First-principles data

When the (11-20) surface of PbCd2STe2 (space group P3m1) (film 11.7 angstroms in thickness) is calculated with r2SCAN meta-GGA, the ionization potential is 5.30 eV.